{"formula": "bare (0001) face of cobalt", "case": "reaction MoCl5 → MoCl4* + Cl* at a full inhibitor layer of acetylacetone (enol) (bound by Hacac → C5H7O2* + ½ H2; 2.7 per nm²), less one molecule per cell,, simulation cell cross-section 1.47 nm²", "xc": "r²SCAN+rVV10", "reacting Mo-Cl distance at the transition state [angstrom]": 3.03, "reacting Cl-Co distance at the transition state [angstrom]": 2.30}
{"formula": "model ruthenium native oxide, disordered RuO2 on Ru(0001), OH density 3.8 per nm²", "case": "reaction MoCl5 → MoCl4* + Cl* at a full inhibitor layer of (dimethylamino)trimethylsilane (bound by SiMe3(NMe2) + H* → SiC3H9* + C2H7N; 2.5 per nm²), simulation cell cross-section 1.57 nm²", "xc": "r²SCAN+rVV10", "remark": "one patch of a glass that a learned potential made", "reacting Mo-Cl distance at the transition state [angstrom]": 3.19, "reacting Cl-Ru distance at the transition state [angstrom]": 2.47}
{"formula": "bare (111) face of copper", "case": "reaction MoO2Cl2 → MoO2Cl* + Cl* at a full inhibitor layer of pyridine (bound by pyridine → C5H4N* + ½ H2; 4.7 per nm²), simulation cell cross-section 1.48 nm²", "xc": "r²SCAN+rVV10", "remark": "the inhibitors move aside, over an unknown barrier", "reacting Mo-Cl distance at the transition state [angstrom]": 3.26, "reacting Cl-Cu distance at the transition state [angstrom]": 2.51}
{"formula": "bare NiSi(010) slab cut from the Pnma cell with b as its shortest edge", "case": "reaction MoCl5 → MoCl4* + Cl* at a full inhibitor layer of (dimethylamino)trimethylsilane (bound by SiMe3(NMe2) → SiC5H14N* + ½ H2; 0.9 per nm²), simulation cell cross-section 1.13 nm²", "xc": "r²SCAN+rVV10", "remark": "an unconfirmed saddle; the slab has a lower form", "reacting Mo-Cl distance at the transition state [angstrom]": 2.83, "reacting Mo-Si distance at the transition state [angstrom]": 2.46, "reacting Cl-Si distance at the transition state [angstrom]": 2.82}
{"formula": "bare TiN(100) surface", "case": "reaction MoCl5 → MoCl4* + Cl* at a full inhibitor layer of pivalic acid (bound by tBuCOOH → C5H9O2* + ½ H2; 3.9 per nm²), less one molecule per cell,, simulation cell cross-section 1.78 nm²", "xc": "r²SCAN+rVV10", "reacting Mo-Cl distance at the transition state [angstrom]": 2.88, "reacting Cl-Ti distance at the transition state [angstrom]": 3.00}
{"formula": "bare (110) face of molybdenum", "case": "reaction MoOCl4 → MoOCl3* + Cl* at a full inhibitor layer of butanal (bound by butanal → C4H7O* + ½ H2; 5.9 per nm²), simulation cell cross-section 1.54 nm²", "xc": "r²SCAN+rVV10", "remark": "an unconfirmed saddle; the inhibitors move aside, over an unknown barrier", "shorter of the two Mo-Cl distances involved in the reaction at the transition state [angstrom]": 2.65, "longer forming-or-breaking Mo-Cl distance at the TS [angstrom]": 3.53}